Calculated properties

Al on Zn's site next to Li on Zn's site in InGaZnO4 (P2/m) (Ga and Zn ordered in rows, charge 0, atom: Al with 5 O at 1.80 to 2.08 Å, part of the defect) was studied in r2SCAN ΔSCF (remark: such values missed their lab check, which had only other elements), where its Al 2p XPS chemical shift vs. Al on the Ga site (q = 0) equals 0.22 eV, its Al 2p BE shift due to initial-state effects, relative to the Al-on-Ga defect at q = 0 equals 0.19 eV and its core-hole screening contribution to the Al 2p binding-energy shift with respect to substitutional Al_Ga with charge 0 equals 0.03 eV.